1. kesterite-type Cu2MgSnS4: DFT-r2SCAN density ρ 4.01 g/cm^3, energy above the convex hull of competing phases 19 meV per atom, E_coh 3.80 eV per atom
2. Ca2LaRuO6 (space group P21): DFT-r2SCAN density ρ 5.22 g/cm^3, energy above the convex hull of competing phases -19 meV per atom, E_coh 5.86 eV per atom
3. Sc2PdPt2 intermetallic (space group Ama2): DFT-r2SCAN density ρ 11.43 g/cm^3, E_coh 5.83 eV per atom, N(EF) 0.474 per eV per atom
4. IrSn intermetallic (space group C2/m): DFT-PBE density ρ 13.28 g/cm^3, energy above the convex hull of competing phases 44 meV per atom, E_coh 5.41 eV per atom, N(EF) 0.41 per eV per atom